{"formula": "SrY2Te4", "sg": "Cmcm", "case": "(010) surface, 14.2 Å film", "xc": "EV93", "ionization potential (IP) [eV]": 4.82}
{"formula": "(100) Sb2OS2 surface", "sg": "Cmc21", "case": "3.9 Å film", "xc": "TASK", "remark": "doubtful: the cells may differ in a second way, such as a distortion that only some of them made, so their differences needn't come from the stated change", "ionization potential (IP) [eV]": 5.67}
{"formula": "(001) CdAs2 surface", "sg": "P41212", "case": "5.1 Å film", "xc": "HISS", "ionization potential (IP) [eV]": 5.15}
{"formula": "In3Al2P5", "sg": "C2", "case": "(100) surface, 4.5 Å film", "xc": "DFT (PBEsol)", "ionization potential (IP) [eV]": 5.53}
{"formula": "(110) CaBiO2I surface", "sg": "Cmcm", "case": "5.2 Å film", "xc": "DFT-LDA", "ionization potential (IP) [eV]": 5.49}
{"formula": "(100) Ag2H2F5 surface", "sg": "Immm", "case": "7.1 Å film", "xc": "r2SCAN meta-GGA", "ionization potential (IP) [eV]": 7.30}
{"formula": "(100) NaAg2AsO4 surface", "sg": "I-42m", "case": "9.9 Å film", "xc": "DFT (PBEsol)", "ionization potential (IP) [eV]": 5.54}
{"formula": "(11-20) Ca2Cu2PAs surface", "sg": "P-6m2", "case": "6.1 Å film", "xc": "N12-SX", "ionization potential (IP) [eV]": 4.33}